{"formula": "In5AlP3Sb3", "sg": "P3m1", "xc": "MACE-MPA-0 (machine-learned potential)", "ΔHf [eV/atom]": -0.14}
{"formula": "C4H4Br2", "sg": "P-1", "xc": "rVV10", "ΔHf [eV/atom]": -0.05}
{"formula": "Mg4IrAuIn2", "sg": "#187", "xc": "DFT-LDA", "remark": "doubtful: it includes the strain energy of another functional's geometry", "ΔHf [eV/atom]": -0.35}
{"formula": "RhCo7", "sg": "#187", "xc": "r²SCAN", "ΔHf [eV/atom]": 0.00}
{"formula": "Mg2TiPN4", "sg": "Fmm2", "xc": "vdW-DF-C09", "remark": "doubtful: it includes the strain energy of another functional's geometry", "ΔHf [eV/atom]": -1.24}
{"formula": "ZrTi3Co2Ge2", "sg": "#6", "xc": "DFT-LDA", "remark": "doubtful: it includes the strain energy of another functional's geometry", "ΔHf [eV/atom]": -0.59}
{"formula": "GaSiSbN4", "sg": "#146", "xc": "MS2", "remark": "doubtful: it includes the strain energy of another functional's geometry", "ΔHf [eV/atom]": 0.08}
{"formula": "molybdenum disulfide", "sg": "#186", "experimental value": "MoS2 (P63/mmc): formation enthalpy -275.31 kJ/mol (298 K)", "xc": "PET-OMAD-S (machine-learned potential)", "remark": "doubtful: it includes the strain energy of another functional's geometry", "ΔHf [eV/atom]": -0.70}
{"formula": "Ni2Ti3Cu3Al2", "sg": "#6", "xc": "TM", "remark": "doubtful: it includes the strain energy of another functional's geometry", "ΔHf [eV/atom]": -0.19}
{"formula": "PbCd4SSe4", "sg": "#160", "xc": "GGA-PBEsol", "ΔHf [eV/atom]": -0.49}
{"formula": "Ti3TaAl2C2", "sg": "#164", "xc": "r²SCAN", "ΔHf [eV/atom]": -0.78}
{"formula": "RhIn3", "sg": "#63", "xc": "r2SCAN-L", "remark": "doubtful: it includes the strain energy of another functional's geometry", "ΔHf [eV/atom]": -0.30}
{"formula": "WTi2S4Se2", "sg": "P-6m2", "xc": "rev-vdW-DF2", "ΔHf [eV/atom]": -1.06}
{"formula": "PtTa2Te6", "sg": "#2", "xc": "vdW-DF", "remark": "doubtful: it includes the strain energy of another functional's geometry", "ΔHf [eV/atom]": -0.21}
{"formula": "Ni6N", "sg": "#162", "xc": "GGA-PBEsol", "ΔHf [eV/atom]": -0.01}
{"formula": "In5AlP5Sb", "sg": "#25", "xc": "r²SCAN", "ΔHf [eV/atom]": -0.37}
{"formula": "AgBGeSe4", "sg": "#82", "xc": "MACE-MPA-0+D3(BJ) (machine-learned potential)", "ΔHf [eV/atom]": -0.17}
{"formula": "Nd2NiO4", "sg": "I4/mmm", "xc": "GGA-PBEsol", "ΔHf [eV/atom]": -2.69}
{"formula": "RuPtNi2Ge2", "sg": "P4mm", "xc": "SCAN+rVV10", "remark": "doubtful: it includes the strain energy of another functional's geometry", "ΔHf [eV/atom]": -0.33}
{"formula": "CoAg", "sg": "#11", "xc": "r²SCAN", "ΔHf [eV/atom]": 0.36}
{"formula": "TiIr2", "sg": "Pnma", "xc": "PET-MAD-S 1.6 (machine-learned potential)", "ΔHf [eV/atom]": -0.83}
{"formula": "Sn3In6Te11Se", "sg": "#8", "xc": "DFT-LDA", "remark": "doubtful: it includes the strain energy of another functional's geometry", "ΔHf [eV/atom]": -0.28}
{"formula": "Ga3BAs4", "sg": "P3m1", "xc": "r²SCAN", "ΔHf [eV/atom]": -0.20}
{"formula": "CaAuHg3", "sg": "#107", "xc": "GGA-PBEsol", "ΔHf [eV/atom]": -0.35}
{"formula": "Ca2In", "sg": "P-62m", "xc": "WC", "ΔHf [eV/atom]": -0.40}
{"formula": "Co2PtNiSi4", "sg": "Amm2", "xc": "PET-OMat-S (machine-learned potential)", "ΔHf [eV/atom]": -0.47}
{"formula": "Co7Pb", "sg": "I4/mmm", "xc": "GGA-PBEsol", "ΔHf [eV/atom]": 0.25}
{"formula": "Hf7W6O30", "sg": "#143", "xc": "HSE", "ΔHf [eV/atom]": -2.71}
{"formula": "Ni3PO7", "sg": "#160", "xc": "GGA-PBEsol", "remark": "not the ground state; doubtful", "ΔHf [eV/atom]": -1.14}
{"formula": "LiSiNO", "sg": "#59", "xc": "RPA@r2SCAN", "remark": "doubtful: it includes the strain energy of another functional's geometry", "ΔHf [eV/atom]": -1.80}
{"formula": "Au4Sn", "sg": "I4/m", "xc": "r2SCAN+SOC", "ΔHf [eV/atom]": 0.01}
{"formula": "CsRbAu6Se4", "sg": "#8", "xc": "r²SCAN", "ΔHf [eV/atom]": -0.38}